With HSE06 hybrid DFT, we obtain for F$_{6}$ScTl$_{3}$ (Fm$\bar{3}$m) a calculated smallest direct gap of 4.38 eV, a calculated SOC-corrected band gap of 3.74 eV and a calculated lowest direct energy gap with spin–orbit effects of 4.11 eV.
With r2SCAN meta-GGA, we obtain for As$_{3}$C$_{3}$Ta$_{4}$Ti$_{2}$ (C2/c) an average partial charge on titanium by Bader partitioning of 1.56 e, an average partial charge on tantalum by Bader partitioning of 1.64 e, an average partial charge on carbon by Bader partitioning of -2.01 e and an average partial charge on arsenic by Bader partitioning of -1.21 e.